{"formula": "SiO2 on Si(001) (model 2)", "case": "O vacancy (charge 0; 5.2 Å into the amorphous SiO2 from the interface; nearest its centre are Si at 1.2 Å, Si at 1.4 Å and O at 2.2 Å) in a stack", "xc": "PBEsol on HSE06 geometries", "remark": "atoms' shifts narrowly missed their lab check; one small model of the interface", "initial-state Si 2p XPS shift produced by the defect at a single atomic site 1.2 Å from its center [eV]": -0.07, "initial-state Si 2p XPS shift produced by the defect at a single atomic site 1.4 Å from its center [eV]": -0.10, "initial-state O 1s XPS shift produced by the defect at a single atomic site 2.2 Å from its center [eV]": 0.09, "initial-state O 1s XPS shift produced by the defect at a single atomic site 2.4 Å from its center [eV]": 0.08, "defect-induced ΔEB(O 1s) (initial state, averaged over 3 atoms 2.5 Å from the defect center) [eV]": 0.05, "initial-state O 1s XPS shift produced by the defect at a single atomic site 2.6 Å from its center [eV]": 0.02}
{"formula": "clean Pt(111)", "case": "reaction HfCl4 → HfCl3* + Cl* at a full inhibitor layer of acetylacetone (enol) (bound by Hacac → C5H7O2* + ½ H2; 2.4 per nm²), surface cell area 1.67 nm², p = 10 Pa", "xc": "transition-state theory on r2SCAN+rVV10", "remark": "not checked against measurements; the product can fall back, so it assumes a further step that takes 1 s; with estimated vibrations", "log10 of the net turnover frequency in s⁻¹ at 150 °C, neglecting competing reactions": -6.7, "log10 of the net turnover frequency in s⁻¹ at 250 °C, neglecting competing reactions": -7.3, "log10 of the net turnover frequency in s⁻¹ at 350 °C, neglecting competing reactions": -8.1}
{"formula": "Si–O bond cleavage in Si(OH)3-OGa(OH)2(H2O) (gallium silicate cluster model) by HF with H3O⁺ in aqueous solution", "case": "associative reaction path, 1 M etchant as a preformed complex, 3 added explicit waters", "xc": "PBE0-D3(BJ)/SMD//B3LYP-D4", "remark": "this method missed its lab check; includes the metal's uptake of water; the metal may hold too few waters; forms with a further bridge, which can be much lower, were left out", "G(reactant complex) − G(separated reactants) at 25 °C [kJ mol⁻¹]": -28.4, "Gibbs free energy of the first transition state (Si-F bond formation and H transfer) relative to the separated reactants at 25 °C [kJ mol⁻¹]": 30.5, "G_rel of the 1st intermediate (adduct, T = 25 °C, referenced to separated reactants) [kJ mol⁻¹]": 20.9, "Gibbs free energy of TS2 (2 H transfers) relative to the separated reactants at 25 °C [kJ mol⁻¹]": 17.8, "Gibbs free energy of the second intermediate (adduct) relative to the separated reactants at 25 °C [kJ mol⁻¹]": 2.0, "free energy of the third transition state (2 hydrogen transfers) relative to the isolated reactants at 25 °C [kJ mol⁻¹]": 16.3}
{"formula": "oxidative addition reaction Pt(PF3)3 + H2O → PtH(OH)(PF3)3 in the gas phase", "xc": "r2SCAN-D4//ωB97X-D3(BJ)", "remark": "the same calculation in ωB97M-V missed its lab check on transition metals' reaction enthalpies; a species has a lower, rearranged form", "298 K reaction enthalpy [kJ mol⁻¹]": 77.1}
{"formula": "CH3CH(CH3)NCHCHN* → CH3CH(CH3)NCHCH* + N* on Ni/Si-terminated NiSi(111)", "xc": "RPBE//rev-vdW-DF2", "activation energy from the adsorbed reactant [eV]": 1.11}
{"formula": "AlMe2Cl adsorbed on bare β-Si3N4(0001)", "case": "not dissociated, surface concentration 0.67E14 cm-2", "xc": "RPBE-D3//r2SCAN+rVV10", "remark": "not checked against measurements; the surface is metastable, as it has a lower form; at best metastable, as a reacted form is lower in r2SCAN+rVV10", "adsorption energy referenced to ½ [Me2AlCl]2 [eV]": -2.97}
{"formula": "AlH(CH3)Cl adsorbed on Al/Rh-terminated RhAl(110)", "xc": "detailed balance with unit sticking on RPBE//rev-vdW-DF2", "remark": "the same calculation in rev-vdW-DF2 missed its lab check on binding energies", "log10 of the desorption rate constant in s⁻¹ at 200 °C": -2.1, "log10 of the desorption rate constant in s⁻¹ at 300 °C": 1.2, "log10 of the desorption rate constant in s⁻¹ at 400 °C": 3.5}
{"formula": "AlAu", "sg": "P2_1/m", "xc": "HSE06", "remark": "not checked against measurements", "ρ·λ figure of merit along a (xx, constant mean free path) [×10⁻¹⁶ Ω m²]": 19.7, "resistivity–mean free path product ρλ, yy component along b, constant-λ approximation [×10⁻¹⁶ Ω m²]": 15.1, "zz component of the ρλ product, constant mean free path approximation [×10⁻¹⁶ Ω m²]": 9.95, "ρλ product (constant mean free path), xz [×10⁻¹⁶ Ω m²]": 1.12, "orientation-averaged ρ₀λ figure of merit in the constant-mean-free-path approximation [×10⁻¹⁶ Ω m²]": 13.7}